Simulation summary

| Crystal | Symmetry | Functional | Result |
|---|---|---|---|
| trigonal ordered Al0.125Ga0.875N | No. 156 | GGA-PBEsol | volumetric mass density 5.787 g/cm³; average nearest-neighbor distance ⟨dNN⟩ 1.927 Å; lattice parameter a 6.344 Å; lattice constant c 5.163 Å; average distance from Ga to its 4 nearest neighbors 1.946 Å; average distance from Al to its 4 nearest neighbors 1.899 Å |
| orthorhombic intermetallic Ag2Cu3NiSn2 | No. 38 | GGA-PBEsol | formation energy per atom 0.01 eV per atom |